Computed values

At the HSE06, on the structure from r2SCAN+rVV10, of the electrons alone, at long wavelengths level, cubic K2SiF6 shows a n (HSE06) of 1.366 and an optical birefringence from the HSE06 hybrid functional of 0.000. In experiments on K2SiF6 (Fm-3m), the refractive index is 1.3391 (I1_1 type, at 589 nm).

At the HSE06, on the structure from r2SCAN+rVV10, of the electrons alone, at long wavelengths level, the potassium zirconium fluoride K2ZrF6 [C2/c, No. 15] shows a n (HSE06) of 1.484 and an optical birefringence from the HSE06 hybrid functional of 0.028. Experimentally, it has a refractive index of 1.465 (monoclinic, at 589 nm, single value listed for a biaxial crystal).